Simulation summary

Task: estimate the DFT-r2SCAN result for an O vacancy (charge +1; the missing O was bonded to 3 In; nearest metals In at 1.9 Å, In at 2.1 Å, In at 2.7 Å, Zn at 3.0 Å and Zn at 3.3 Å) in a-In-Zn-O (cation ratio In:Zn = 1:1) (remark: not checked against measurements; a learned potential made the glass; this form is never the stable one in HSE06).
Answer: RMS field spread σ_B of the whole In, Ga and H EPR hyperfine pattern about its center of gravity 235.1 mT, standard deviation of the complete electron paramagnetic resonance line shape from hyperfine coupling to all indium, gallium and hydrogen nuclei but the single largest contributor 124.7 mT and participation ratio P of the spin distribution (~160-atom cell, whole cell = 1) 0.067

Q: What does rev-vdW-DF2//r²SCAN+rVV10 give for H2S/chlorinated rutile-TiO2(110) (Cl_t 2.6 nm⁻², Cl_br 2.6 nm⁻²) (coverage 0.87 per nm², intact) (remark: not checked against measurements; depends on the slab's thickness)?
A: The E_ads (negative for stable adsorption) is -0.81 eV.

Task: estimate the DD-RSH-CAM result for Sc-site Al (Al_{Sc}) in cubic O3Sc2 [Ia-3, #206] (on the 8a site with 6 O neighbours at a mean 2.12 Å).
Answer: d_min(Al–O), q = +2 1.81 Å, aluminum displacement from the lattice site in the +2 charge state 0.31 Å, d_min(Al–O), q = 0 1.98 Å and aluminum displacement from the lattice site in the 0 charge state 0.00 Å

Q: What does RPBE + Boltzmann transport give for WRh3 [P63/mmc] (remark: the same calculation in r2SCAN missed its lab check)?
A: The phonon-limited electrical resistivity along a at 295 K is 24.2 μΩ·cm, the ρ_ph along the c axis at 295 K is 20.3 μΩ·cm and the direction-averaged phonon-limited resistivity at 295 K is 22.7 μΩ·cm.

Q: What does r²SCAN+rVV10 give for wurtzite AlN alloyed with Zn and Zr at 8.33% and 8.33% of the cation sites, respectively ((0001) film at +3% biaxial strain, one quasi-random Al40Zn4Zr4N48 cell) (remark: not checked against measurements)?
A: The v_L along c at constant D is 9.01 km s⁻¹.

Q: What does r²SCAN+rVV10 give for the reaction Si-O + HBr → Si-Br + H-O of one molecule with one Si-O bond in porous OSG (SiCOH) with CH3/Si = 2/3 (Si27C18O45H54 cell) (at one 1.61 Å bond picked as typical, with the attacked Si bonded to 4 O, and the leaving O to 2 Si at an angle of 143° to the bond) (remark: the glass is a bond-switching model; the highest of 2 saddles)?
A: The transition-state ΔZPE with respect to the free molecule and the bare glass is 0.12 eV.

Q: What does r²SCAN+rVV10 give for a surface O atom (bonded to Si, and to Mo of the adsorbate; 0.1 Å above the adsorbate-free surface's top heavy atom) beside the adsorbed product of the step O-MoOCl3* + H2S → O-MoOCl2(SH)* + HCl (earlier: MoOCl4 binds at O-H and loses Cl as HCl) on α-cristobalite SiO2(101) surface with 4.9 single silanol groups per nm² (coverage 0.61 per nm²) (remark: the product may have lower forms)?
A: The length of the O–Si bond is 1.65 Å and the surface–adsorbate O–Mo bond length is 1.84 Å.

Task: estimate the PBE0-D3(BJ)//ωB97X-D3(BJ) result for the gas-phase electron-impact dissociative ionization e + LaI2(OH) → LaI(OH)⁺ + I + 2e (remark: not checked against measurements).
Answer: thermochemical threshold at 0 K 9.37 eV

Task: estimate the r²SCAN ΔSCF on r²SCAN+rVV10 geometries result for a C atom (bonded to 3 H and C; one of 2 alike) of gaseous 3-hexyne (isolated molecule).
Answer: C 1s binding energy (referenced to the vacuum level, calibrated to one measured line) 290.58 eV, shift in C 1s core ionisation energy relative to carbon attached to 4 H in CH4 gas -0.26 eV, initial-state part of BE(C 1s) − BE(1s of C bonded to 4 H in CH4 gas) 0.40 eV and final-state contribution to the C 1s core-level shift relative to C bonded to 4 H in gas-phase CH4 -0.66 eV

Q: What does transition-state theory on rev-vdW-DF2//r²SCAN+rVV10 give for the reaction Mo(CO)6 → Mo(CO)5* + CO* at a full inhibitor layer of butylphosphonic acid (bound by BuPO3H2 → PC4H10O3* + ½ H2; 5.9 per nm²), less one molecule per cell, on clean (110) facet of Mo (1.54 nm² cell, gas at 10 Pa) (remark: not checked against measurements; from a constrained structure, not a true saddle; the final products' energy is unknown; the reference layer relaxed to a lower form; with estimated vibrations)?
A: The log10 of the site-normalized net reaction rate in s⁻¹ at 150 °C, with competing channels neglected is -86.7, the log10 of the site-normalized net reaction rate in s⁻¹ at 250 °C, with competing channels neglected is -70.8 and the log10 of the site-normalized net reaction rate in s⁻¹ at 350 °C, with competing channels neglected is -60.0.

Task: estimate the harmonic transition-state theory on RPBE//rev-vdW-DF2 result for the surface reaction CHNH_ads → HCN_ads + H_ads on IrAl(110), Al/Ir termination.
Answer: log10(k_f/s⁻¹) at 200 °C -0.1, log10(k_f/s⁻¹) at 300 °C 2.3, log10(k_f/s⁻¹) at 400 °C 4.0 and log10(k_rev/s⁻¹) at 300 °C, per site at unit coverages 3.0

Task: estimate the HSE06 ΔSCF on r²SCAN geometries result for interstitial Ir in monoclinic HfO2 [P21/c] (charge -1, atom: O with 1 Ir at 2.00 Å and 3 Hf at 2.13 to 2.21 Å, 2.0 Å from the defect) (remark: such values missed their lab check).
Answer: O 1s core-level shift relative to the same site in the perfect crystal 0.53 eV and O 1s XPS chemical shift vs. the mean of all oxygen sites in the defect-free crystal 0.27 eV